Task: estimate the LDA on rescaled PBEsol geometries result for the solute element Mn at the (111)-oriented free surface of cubic Rh (space group Fm3̄m) (Mn adatom attached to the close-packed B-type step (triangular microfacet) of unreconstructed vicinal (332), terrace width 12.3 Å, one Mn per 8.0 Å of step).
Answer: magnetic moment of Mn 3.6 μB